First-principles data

Within PBE0-D3(BJ)//ωB97X-D3(BJ), the gas-phase DEA reaction GaBr2 + e⁻ → GaBr + Br⁻ (remark: not checked against measurements) is found to have a minimum energy thermochemically required for the reaction at 0 K of -1.60 eV. Within PBE0-D3(BJ)//ωB97X-D3(BJ), the gas-phase dissociative electron attachment e⁻ + In(MeCp)Me → InMe + MeCp⁻ (remark: not checked against measurements) is found to have a minimum energy thermochemically required for the reaction at 0 K of -0.43 eV. the gas-phase dissociative ionization e⁻ + GeMe(CF3) → GeMe⁺ + CF3 + 2 e⁻ was studied in ωB97M-V//ωB97X-D3(BJ) (remark: not checked against measurements), where its minimum energy thermochemically required for the reaction at 0 K equals 9.75 eV. Within B2GP-PLYP-D3(BJ)//ωB97X-D3(BJ), the gas-phase DEA reaction GeOBr2 + e⁻ → GeOBr + Br⁻ (remark: not checked against measurements) is found to have a minimum energy thermochemically required for the reaction at 0 K of -0.30 eV. Within B2GP-PLYP-D3(BJ)//ωB97X-D3(BJ), the reaction WCl5(OH)(g) + e⁻ → WCl5⁺(g) + OH⁻(g) + e⁻ (remark: not checked against measurements) is found to have a minimum energy thermochemically required for the reaction at 0 K of 9.69 eV. the gas-phase dissociative ionization e⁻ + MoCp(OMe)2 → Mo(OMe)2 + Cp⁺ + 2 e⁻ was studied in r2SCAN-D4//ωB97X-D3(BJ) (remark: not checked against measurements; a ground state's spin is unsure), where its minimum energy thermochemically required for the reaction at 0 K equals 12.01 eV. Within ωB97M-V//ωB97X-D3(BJ), the gas-phase DEA reaction TeOF + e⁻ → TeF + O⁻ (remark: not checked against measurements) is found to have a minimum energy thermochemically required for the reaction at 0 K of 2.29 eV. Within PBE0-D3(BJ)//ωB97X-D3(BJ), the gas-phase dissociative electron attachment e⁻ + HtBu-amd → CH3C(NH)NC(CH3)3⁻ + tBu (parent molecule: N,N'-di-tert-butylacetamidine) (remark: not checked against measurements) is found to have a minimum energy thermochemically required for the reaction at 0 K of 1.14 eV. the gas-phase ion-pair formation e⁻ + c-C4H2F6 → C4H2F5⁺ (SMILES F[C]1CC(F)(F)C1(F)F) + F⁻ + e⁻ (parent molecule: 1,1,2,2,3,3-hexafluorocyclobutane) was studied in r2SCAN-D4//ωB97X-D3(BJ) (remark: not checked against measurements), where its minimum energy thermochemically required for the reaction at 0 K equals 10.54 eV. Within PBE0-D3(BJ)//ωB97X-D3(BJ), the gas-phase dissociative electron attachment e⁻ + ZrH2Cl2 → ZrHCl2 + H⁻ (remark: not checked against measurements) is found to have a minimum energy thermochemically required for the reaction at 0 K of 2.29 eV. Within B2GP-PLYP-D3(BJ)//ωB97X-D3(BJ), the gas-phase dissociative ionization e⁻ + Ir(iPr-amd) → Ir + iPr-amd⁺ (rearranged) + 2 e⁻ (iPr-amd: N,N'-diisopropylacetamidinato) (remark: not checked against measurements; includes a large, rough spin-orbit shift) is found to have a minimum energy thermochemically required for the reaction at 0 K of 8.88 eV. Within B2GP-PLYP-D3(BJ)//ωB97X-D3(BJ), F⁺ fragment ion production via e⁻ + SiF2I → SiFI + F⁺ + 2e⁻ in the gas phase (remark: not checked against measurements) is found to have a minimum energy thermochemically required for the reaction at 0 K of 22.05 eV. H⁺ fragment ion production via e⁻ + TiH2F2 → TiHF2 + H⁺ + 2e⁻ in the gas phase was studied in ωB97M-V//ωB97X-D3(BJ) (remark: not checked against measurements), where its minimum energy thermochemically required for the reaction at 0 K equals 15.78 eV. Within ωB97M-V//ωB97X-D3(BJ), the gas-phase ion-pair formation e⁻ + SiEt(OMe)3 → Si(OMe)3⁺ + C2H5⁻ + e⁻ (remark: not checked against measurements) is found to have a minimum energy thermochemically required for the reaction at 0 K of 10.24 eV. the gas-phase ion-pair formation e⁻ + BCl3 → BCl2⁺ + Cl⁻ + e⁻ was studied in ωB97M-V//ωB97X-D3(BJ) (remark: not checked against measurements), where its minimum energy thermochemically required for the reaction at 0 K equals 8.78 eV. Within ωB97M-V//ωB97X-D3(BJ), the gas-phase dissociative electron attachment e⁻ + NHMe → CH2=NH + H⁻ (parent molecule: methylaminyl radical) (remark: not checked against measurements) is found to have a minimum energy thermochemically required for the reaction at 0 K of 0.56 eV.